Calculated properties

cubic intermetallic Nb<sub>6</sub>PtAl (Pm-3)
functional: r2SCAN+SOC
density of states N(E) averaged over approximately E<sub>F</sub> ± 0.4 eV: 1.113 states/eV per atom

rhombohedral palladium silver boride Pd<sub>2</sub>AgB (R3m)
functional: BEEF-vdW
density of states N(E) averaged over approximately E<sub>F</sub> ± 0.4 eV: 0.231 states/eV per atom